Simulation summary

When a Si atom (in Cl3Si; bonded to 3 Cl, and to O of the surface) of the adsorbed product of the step Si2Cl6 → SiCl3* + SiCl3* (SiCl3 = trichlorosilyl) on clean MgO(100) (areal coverage of 0.71 per square nanometer) is calculated with PBEsol ΔSCF on r²SCAN+rVV10 geometries (remark: not checked against measurements; the product may have lower forms), the ΔE_B(Si 2p3/2) relative to Si coordinated by 3 Cl and one Si in Si₂Cl₆ gas is -1.06 eV. When randomly placed interstitial O atoms in TiSi [Pnma] (12.0 per 100 lattice sites, atoms at rest, averaged over directions) is calculated with PBEsol + Kubo-Greenwood (remark: not checked against measurements; may be somewhat high, as the method gives the perfect crystal a resistivity too; the host has few or slow carriers, so it may be off severalfold; a cell changed shape, which a film might not allow), the ρ_0 is 209 μΩ cm and the concentration-normalised residual resistivity of the defects is 17 μΩ cm per % of sites. When the reaction CH3C(CH)(CH3)NH2* + O* → CH3C(C)(CH3)NH2* + OH* on W(110) is calculated with rev-vdW-DF2 (remark: this method missed its lab check), the energy barrier measured from the isolated adsorbed reactants is 1.33 eV. We ran harmonic transition-state theory on optB88-vdW//rev-vdW-DF2 on the reaction CH2C(O)CHCO* + O* → CHC(O)CHCO* + OH* on Rh(100) (remark: the same calculation in rev-vdW-DF2 missed its lab check on barriers) and found that its log10 of the forward reaction rate per site in s⁻¹ at unit coverages and 200 °C is -0.2, its log10 of the forward reaction rate per site in s⁻¹ at unit coverages and 300 °C is 2.0, its log10 of the forward reaction rate per site in s⁻¹ at unit coverages and 400 °C is 3.5 and its log10 of the reverse rate coefficient in s⁻¹ per surface site at 300 °C, for unit coverages of the reacting species is 5.1. When the Zr_Hf-Si_Hf associate in monoclinic hafnia [P2₁/c] (charge -1, spin 1/2, about C1 symmetry, nucleus: Hf with 7 O at 2.03 to 2.24 Å, 3.46 Å from the atom with the most spin) is calculated with PBEsol on HSE06 geometries, the spin-up minus spin-down electron count in the atom's Voronoi cell is 0.011 electrons. We ran rev-vdW-DF2 on the band of the skeletal bend at CH bonded to two C and N (mixed with the rock of CH3 bonded to C; Ru-N stretch of N bonded to two C and Ru; the highest in wavenumber of 3 such; one mode per cell) at the reacting site after the step SiH3(NiPr2) → SiH3* + NiPr2* on bare Ru(0001) surface (supercell cross-section 1.0 nm²) (remark: such values missed their lab check in r2SCAN+rVV10; the product may have lower forms) and found that its harmonic vibrational wavenumber ν̃ is 417 cm-1. When hydrolytic cleavage of the silicon–oxygen bond of the SiO₂ model compound SiF₃-OSi(OH)₃ facilitated by aqueous HF (microsolvated by 3 extra waters, 1 mol/L etchant, associative route) is calculated with ωB97M-V/SMD//B3LYP-D4 (remark: this method missed its lab check), the ΔG_RC relative to isolated reactants (T = 25 °C) is 18.2 kJ/mol. When gaseous ZnEt(NEt2) (name: (diethylamido)(ethyl)zinc) is calculated with G0W0@ωB97X-D3(BJ)//ωB97X-D3(BJ) (remark: not checked against measurements), the binding energy of occupied level 2, counted from the highest, with levels of like energy grouped is 9.5 eV, the binding energy of occupied level 3, counted from the highest, with levels of like energy grouped is 11.3 eV, the binding energy of occupied level 4, counted from the highest, with levels of like energy grouped is 12.0 eV, the binding energy of occupied level 5, counted from the highest, with levels of like energy grouped is 12.2 eV, the binding energy of occupied level 6, counted from the highest, with levels of like energy grouped is 12.6 eV and the binding energy of occupied level 7, counted from the highest, with levels of like energy grouped is 13.0 eV. We ran r²SCAN on r²SCAN+rVV10 geometries on a surface Si atom (bonded to 3 N, and to N of the adsorbate; 0.2 Å above the adsorbate-free surface's top heavy atom) beside intact adsorbed aniline on bare (101̄0) face of beta-Si₃N₄ (areal coverage of 0.76 per square nanometer) (remark: at best metastable, as a reacted form is lower; a bond of the surface opens) and found that its ground-state partial charge on Si from Bader analysis is 3.07 e and its Bader charge of Si with the core hole (hole charge included) is 3.02 e. When a Zn atom (bonded to 5 O; to 4 O without the defect; 3.90 Å from the defect) at an O vacancy (charge +2; the missing O was bonded to 4 In; nearest metals In at 2.4 Å, In at 2.4 Å, In at 2.7 Å, In at 2.9 Å and Zn at 3.6 Å) in amorphous indium-zinc oxide (2:1 In:Zn) is calculated with r²SCAN (remark: not checked against measurements; a learned potential made the glass; without the cell's charged background, about 0.2 eV higher per unit of positive charge; with the core hole its sign may differ), the initial-state Zn 1s core-level binding energy shift relative to the Zn average in the defect-free film is 0.18 eV and the Zn 1s binding energy shift in the initial-state approximation, relative to the same atom without the defect is 0.01 eV. When the band of the O-H stretch of OH bonded to Hf and Zr (one mode per cell) at the reacting site after the step O-HfCl3* + H2O → O-HfCl2(OH)* + HCl (earlier: HfCl4 binds at O-H and loses Cl as HCl) on hydroxylated monoclinic ZrO2(-111), with 4.5 bridging OH per nm² (1.3 nm² cell) is calculated with r²SCAN+rVV10 (remark: such values missed their lab check in r2SCAN+rVV10; the product may have lower forms), the harmonic vibrational wavenumber ν̃ is 3738 cm-1, the anharmonic frequency (Morse estimate) is 3550 cm-1 and the ω_harm (D in place of H) is 2719 cm-1. When one adsorbed silver atom at a step with a triangular microfacet (B type) on the (0001) surface of titanium is calculated with transition-state theory on PBEsol (remark: the same calculation in r2SCAN+rVV10 missed its lab check on barriers; only a scale, as the barrier is under 3 kT), the terrace hopping rate per path at 25 °C is 4.6e+11 s⁻¹, the terrace hopping rate per path at 100 °C is 5.8e+11 s⁻¹, the terrace hopping rate per path at 250 °C is 7.5e+11 s⁻¹ and the terrace hopping rate per path at 400 °C is 8.7e+11 s⁻¹. When Ag on Zn's site in ZnInGaO4 [R3m] (ordered model, charge +1, no free-carrier scattering, 1e20 defects/cm³, averaged over directions) is calculated with HSE06 (partly with r²SCAN force constants) + T-matrix and Boltzmann transport (remark: the same calculation in r2SCAN missed its lab check on dopants that give free carriers; the defect's scattering is probably a little low; the real, disordered material conducts heat much less well), the κ_L (300 K, boundary MFP 20 nm) is 4.92 W/m·K, the κ_L (300 K, boundary MFP 100 nm) is 7.91 W/m·K and the κ_L (300 K, boundary MFP 1000 nm) is 12.5 W/m·K. We ran rev-vdW-DF2//r²SCAN+rVV10 on the reaction Ga-O-H* + Sn(NMe2)4 → Ga-O-Sn(NMe2)3* + HNMe2 (next cycle's ligand exchange; following O-H* + GaMe3 → O-GaMe2* + CH4 and then O-GaMe2* + H2O → O-GaMe(OH)* + CH4 and then O-GaMe(OH)* + H2O → O-Ga(OH)2* + CH4; the grafted Ga is bonded to one O and one OH of the surface) on α-cristobalite SiO2(101) with 4.9 single silanols per nm² (1.63 nm² cell) (remark: not checked against measurements; includes a rearrangement of the surface; the starting surface has a lower form) and found that its reactant adsorption energy (negative if bound) is -1.86 eV. We ran r²SCAN+rVV10//rev-vdW-DF2 on the reaction CH2CH(CH)O* → CHCH(CH)O* + H* on Ir(100) (remark: the same calculation in rev-vdW-DF2 missed its lab check) and found that its activation energy from the adsorbed reactant is 0.71 eV. When Al(N(CH3)2)I adsorbed on Al-terminated D023-ZrAl3(110) is calculated with rev-vdW-DF2, the shortest Al–Zr bond length between adsorbate and surface is 2.72 angstrom, the shortest Al(adsorbate)–Al(surface) bond length is 2.79 angstrom, the shortest N–Al bond length between adsorbate and surface is 2.04 angstrom, the Al-N bond length of the adsorbed species is 1.96 angstrom, the C-N bond length of the adsorbed species is 1.48 angstrom and the Al-I bond length of the adsorbed species is 2.58 angstrom. We ran r²SCAN on amorphous In₂O₃ with one added Ag atom (charge q = +2, average of all cells) (remark: not checked against measurements; a learned potential made the glass; charge or spin leaves the guest in some cells) and found that its barrier for 10 Å migration out of its deepest site is 2.63 eV. When an intermediate complex in the gas-phase addition reaction of CrO₂Cl₂ with NH₃ giving Cr(NH₂O)(OH)Cl₂ (singlet, whose only reacting bonds are the old H-N and the new N-O) is calculated with ωB97X-D3(BJ) (remark: spin-contaminated), the H-N internuclear distance for the bond broken in going from reactants to products is 1.05 angstrom, the MBO of the H–N bond that breaks in the reaction is 0.87, the H–O separation for the bond created by the reaction is 3.70 angstrom, the H-O Mayer bond order (bond formed by the reaction) is 0.00, the N–O separation for the bond created by the reaction is 1.38 angstrom and the N-O Mayer bond order (bond formed by the reaction) is 1.05. When Sb_Si in sinoite (disilicon dinitride oxide) (spin magnetic moments of 1 and 0 μB in charge states 0 and -1, respectively) is calculated with HSE (remark: such values missed their lab check), the emission FWHM at 0 K for electron capture in charge state 0 is 0.58 eV and the full width at half maximum of the emission band at 0 K for hole capture at charge -1 is 0.57 eV. We ran LAK on r²SCAN geometries on a Ga atom (bonded to 4 O; 2.96 Å from the defect) at interstitial H (charge -1; as H on metal; nearest metals Ga at 1.6 Å, Ga at 2.5 Å, Ga at 2.9 Å, Ga at 3.0 Å and Ga at 3.2 Å) in amorphous gallium-zinc oxide (2:1 Ga:Zn) (remark: such values missed their lab check; a learned potential made the glass; usually not the lowest form at this charge) and found that its ⁷¹Ga C_Q is -18.7 MHz. When gaseous YH(vinyl)2 (name: hydridodivinylyttrium) is calculated with G0W0@ωB97X-D3(BJ)//ωB97X-D3(BJ) (remark: not checked against measurements), the binding energy of occupied level 1, counted from the highest, with levels of like energy grouped is 9.0 eV, the binding energy of occupied level 2, counted from the highest, with levels of like energy grouped is 9.3 eV, the binding energy of occupied level 3, counted from the highest, with levels of like energy grouped is 9.6 eV, the binding energy of occupied level 4, counted from the highest, with levels of like energy grouped is 10.5 eV, the binding energy of occupied level 5, counted from the highest, with levels of like energy grouped is 13.9 eV and the binding energy of occupied level 6, counted from the highest, with levels of like energy grouped is 15.8 eV. We ran HISS on interstitial Si near the interface of HfO2/SiO2 on Si(001) (1.7 Å into the amorphous SiO2 from interface 2, the first interface of SiO2 with HfO2, bonded to 2 O at charge +2, bonded to 3 O + 1 Si at charge 0) (remark: one site in one model; one charge is only metastable; includes a wider rearrangement of the stack; the defect moves or rebonds away from this site; not converged with the cell's size; the same calculation in HSE06 missed its lab check) and found that its +1/0 CTL with respect to the VBM of Si is 1.95 eV. We ran binary-encounter-Bethe (BEB) theory on Hartree-Fock orbitals with an ωB97M-V threshold on gaseous MoBr2(CO)4 (name: dibromotetracarbonylmolybdenum) (remark: not checked against measurements) and found that its total ionization cross section at an incident electron energy of 10 eV is 0.396 Å² and its total ionization cross section at an incident electron energy of 12 eV is 1.43 Å². When a Zn atom (bonded to 4 O at 1.93 to 2.03 Å) (the higher in coupling of 2 such) in amorphous phase of In-Ga-Zn-O with 2:1:2 cation stoichiometry (quenched, defect-free, sample ID 6) is calculated with LAK on r²SCAN geometries (remark: such values missed their lab check; a learned potential made the glass), the zinc-67 quadrupolar coupling C_Q is 18.9 MHz.